PET-MAD-S 1.6 (machine-learned potential) predicts that Au3Cu7 (C2/m) has a wavenumber of the lowest-lying optical phonon at the Brillouin zone centre (negative if imaginary) of 64.36 cm-1. rVV10 gives C32H34N2O2S2 (P-1) (at 4.5 GPa) (remark: doubtful: the cell isn't fully relaxed) a wavenumber of the lowest-lying optical phonon at the Brillouin zone centre (negative if imaginary) of 58.93 cm-1. MACE-MPA-0 (machine-learned potential) predicts that Rb2K2Mg2SnSi (Amm2) has a wavenumber of the lowest-lying optical phonon at the Brillouin zone centre (negative if imaginary) of 34.28 cm-1. HSE gives BaMg2Cu3 (P4/mmm) a wavenumber of the lowest-lying optical phonon at the Brillouin zone centre (negative if imaginary) of 47.82 cm-1. SevenNet-0 (machine-learned potential) gives La2Li2HfZrPt4 (C222) a wavenumber of the lowest-lying optical phonon at the Brillouin zone centre (negative if imaginary) of 30.18 cm-1. PET-OMAD-S (machine-learned potential) gives YPd4Cu2Si (R-3m) a wavenumber of the lowest-lying optical phonon at the Brillouin zone centre (negative if imaginary) of 71.38 cm-1. r2SCAN+D3(BJ) predicts that C2H12Ga2N2 (P21/c) (under 4 GPa pressure) has a wavenumber of the lowest-lying optical phonon at the Brillouin zone centre (negative if imaginary) of 48.66 cm-1. MACE-MPA-0 (machine-learned potential) predicts that Mn2Co3PtNi2 (Pmm2) has a wavenumber of the lowest-lying optical phonon at the Brillouin zone centre (negative if imaginary) of 111.3 cm-1. SevenNet-l3i5 (machine-learned potential) predicts that ScNi6Bi (P4/mmm) has a wavenumber of the lowest-lying optical phonon at the Brillouin zone centre (negative if imaginary) of 76.15 cm-1. PET-OMat-S (machine-learned potential) gives FeRh2Al (P4/mmm) a wavenumber of the lowest-lying optical phonon at the Brillouin zone centre (negative if imaginary) of 137.3 cm-1. GGA-PBEsol gives Y2W (I4/mmm) (under 2 GPa pressure) a wavenumber of the lowest-lying optical phonon at the Brillouin zone centre (negative if imaginary) of 104.8 cm-1. rVV10 predicts that C4H8N2S4 (C2/m) has a wavenumber of the lowest-lying optical phonon at the Brillouin zone centre (negative if imaginary) of 39.47 cm-1. GGA-PBEsol gives LiBa2RuO6 (Fm-3m) a wavenumber of the lowest-lying optical phonon at the Brillouin zone centre (negative if imaginary) of 112.2 cm-1. MACE-MPA-0 (machine-learned potential) predicts that ErTi3N4 (P63/mmc) has a wavenumber of the lowest-lying optical phonon at the Brillouin zone centre (negative if imaginary) of 66.54 cm-1. GGA-PBEsol gives Ba2TiPbO6 (P4/mmm) a wavenumber of the lowest-lying optical phonon at the Brillouin zone centre (negative if imaginary) of -288.9 cm-1. GGA-PBEsol predicts that TiSiO4 (Cmmm) (remark: doubtful) has a wavenumber of the lowest-lying optical phonon at the Brillouin zone centre (negative if imaginary) of 91.56 cm-1, a direction-averaged optical dielectric constant of 5.741 and a direction-averaged n(0) of 2.396.